Calculated properties

surface reaction MoO2I2_ads → MoOI2_ads + O_ads on Mo(321) with 5.4 × 10¹⁴ cm⁻² of preadsorbed Al, surface cell area 1.11 nm² / harmonic transition-state theory on r2SCAN+rVV10//rev-vdW-DF2 (remark: the same calculation in rev-vdW-DF2 missed its lab check on clean surfaces' barriers; may be too fast, as any rise to the separated fragments isn't counted) / log10 of the reaction probability per collision from the gas (300 °C): 0.0
the reaction CH3OH* → CH2OH* + H* on Ru(0001) precovered with 1.3 dmpd per nm², 1.59 nm² cell, dmpd: 2,4-dimethylpentadienyl / harmonic transition-state theory on rev-vdW-DF2 (remark: this method missed its lab check on clean surfaces' barriers; any barrier to entering the layer is left out) / log10 of the reaction probability per collision from the gas (300 °C, if the layer doesn't block it): -3.6
the reaction Rh(hfac)(CO)2* → Rh(CF3C(O)CC(CF3)O)(CO)2* + H* on Rh(111) precovered with 23.5 B per nm², 1.57 nm² cell, hfac: hexafluoroacetylacetonate / harmonic transition-state theory on RPBE//rev-vdW-DF2 (remark: the layer has a lower arrangement that the search missed; the barrier may be too high, as the path starts above the reactants' lowest state; the surface itself rearranges; the layer rearranges into a higher form than its reference, and a lower one may exist; the search may have missed a lower arrangement of the layer; only an estimate, as no saddle converged; may be too fast, as any rise to the separated fragments isn't counted) / log10 of the reaction probability per collision from the gas (300 °C): -12.7